Calculated properties

We ran DFT (r2SCAN) on alpha-LaC2 (001) (13.1-Å-thick slab) and found that its vacuum work function is 3.88 eV.

When a nanosheet of Bi4Sb2Te9 is calculated with DFT (r2SCAN), the cell parameter a is 4.362 Å, the length of lattice vector b is 11.57 Å and the thickness t measured between outermost atomic centres is 7.562 Å.